DFT results

(10-10) 4H-silicon carbide surface, 8.0 Å film, hydrogen-capped; BLYP; ionization potential (IP) 4.9 eV
zinc oxide (ZnO) in F-43m, #216, (110)-oriented surface, 6.5 Å film; PBE0@PBE; electron affinity 4.2 eV [experiment: ZnO (wurtzite, P63mc): electron affinity = 4.35 eV]
AlInN2 in P-4m2, #115; revPBE; bulk modulus B0 141 GPa
chromium(III) fluoride (CrF3) in R-3c, #167, neutral Cr_i, 32-atom cell; DFT-PBE (remark: doubtful); maximum site-projected spin moment 3.041 Bohr magnetons
HfPtS2Se2 in Pm, #6, two-dimensional (2D) nanosheet, 1 layer; DFT-PBEsol; theoretical direct band gap 0.884 eV
Hf2Se3S3 in Pm, sheet, 1 layer; PBE+D3(BJ); theoretical direct band gap 0.476 eV
CuGaSSe in P3m1, #156; PW91; theoretical Eg 0.0 eV [experiment: CuGaSSe (I-42d): optical gap = 1.92 eV (absorption)]
C2I2LaY in Cm, #8, two-dimensional (2D) nanosheet, 1 layer; PBE+D3(BJ); average distance from each atom to its closest neighbor 2.303 Å; height difference Δz between the highest and lowest atoms 7.195 Å; a-axis length 3.972 Å; unit cell dimension b 7.383 Å
MoSi8W3 in Cmmm, #65; DFT-PBE; a-axis length 4.563 Å; unit cell dimension b 7.869 Å; cell parameter along the c axis 9.124 Å
MoS2Se2W in Cm, #8, two-dimensional (2D) nanosheet, 2 layers; optB88-vdW; ionization potential (IP) 5.4 eV
elpasolite Cs2F6InNa, Ca_Na, 1 in 4; WC (remark: doubtful: it includes the strain energy of another functional's geometry); substitution energy E_sub -0.7 eV
PbSn2O3 in Pmmn, sheet, 2 layers; HSE06@PBE; ionization potential (IP) 5.0 eV
Bi2O10Se3 in C2/c, #15, neutral Vac_O (site 2 of 5), 30-atom cell; DFT-PBE; average displacement of first-nearest-neighbor atoms away from the defect site -0.261 Å; largest atomic shift in the host crystal 0.446 Å
(0001) hcp copper surface, 10.3 Å film; DFT-PBEsol; work function Φ 5.0 eV [experiment: Cu (fcc, Fm-3m): work function = 4.4 eV (polycrystal)]
(110) half-Heusler lithium zinc phosphide surface, 10.2 Å film; WC; E_surf 0.8 J m-2
C2SiSn in Imm2, #44; DFT-r2SCAN; ΔEf 0.8 eV per atom